Simulation summary

[r2SCAN+rVV10] tetragonal ordered Mg0.5Cd0.5Te (P-4m2), at 300 K: phonon frequency below which 50% of the heat is carried for a grain size of 100 nm = 37 cm^-1, phonon frequency below which 90% of the heat is carried for a grain size of 100 nm = 82 cm^-1
[r²SCAN] rhombohedral PtMgSr2O6 (R-3): mean vibrational wavenumber of the Sr sublattice = 119 cm^-1, mean vibrational wavenumber of the Mg sublattice = 327 cm^-1, mean vibrational wavenumber of the Pt sublattice = 205 cm^-1, mean vibrational wavenumber of the O sublattice = 396 cm^-1
[r2SCAN+rVV10] C10H18N2O6Zn2 (P21/c): r.m.s. amplitude of vibration of oxygen parallel to the a axis at 298 K = 0.115 Å, rms displacement u_rms of O along [010] at T = 298 K = 0.137 Å, root mean square atomic displacement (O, ∥ c, 298 K) = 0.166 Å
[r²SCAN] arsenopyrite-type RuSbTe (P21/c), at 600 K: cutoff frequency for 50% of the phonon heat transport = 67 cm^-1, cutoff frequency for 90% of the phonon heat transport = 139 cm^-1